Simulation summary

We ran r²SCAN on an O atom (bonded to 3 Ga; 3.67 Å from the defect) at interstitial H (charge +1; as a hydroxyl; nearest metals Ga at 2.4 Å, Ga at 2.5 Å, Ga at 2.7 Å, Ga at 3.1 Å and Ga at 3.3 Å) in amorphous Ga2O3 (remark: not checked against measurements; a learned potential made the glass; includes a lasting rearrangement of the glass; without the cell's charged background, about 0.2 eV higher per unit of positive charge; with the core hole its sign may differ) and found that its initial-state O 1s binding-energy shift (relative to its element's mean in the defect-free film) is -0.09 eV and its initial-state O 1s binding-energy shift (relative to the same atom without the defect) is -0.31 eV. When C on O's site (2.7 Å into the amorphous SiO2 from the electrode's outer plane; nearest its centre are C at 0.0 Å, Si at 1.7 Å and Si at 1.8 Å) in a stack of amorphous SiO2 between TiN(001) electrodes with 1.7 more O per nm² is calculated with PBEsol on r2SCAN geometries (remark: atoms' shifts narrowly missed their lab check; one small model of the interface; atoms move off their sites), the initial-state Si 2p binding-energy shift caused by the defect (one atom 1.7 Å from the defect's centre) is -1.03 eV, the initial-state Si 2p binding-energy shift caused by the defect (mean over 2 atoms 1.8 Å from the defect's centre) is -0.79 eV, the initial-state O 1s binding-energy shift caused by the defect (one atom 2.7 Å from the defect's centre, the lower in value of 2 sorts there) is -0.67 eV, the initial-state O 1s binding-energy shift caused by the defect (one atom 2.7 Å from the defect's centre, the higher in value of 2 sorts there) is -0.18 eV, the initial-state O 1s binding-energy shift caused by the defect (one atom 2.8 Å from the defect's centre, the lower in value of 2 sorts there) is -0.61 eV and the initial-state O 1s binding-energy shift caused by the defect (mean over 2 atoms 2.8 Å from the defect's centre, the higher in value of 2 sorts there) is -0.43 eV.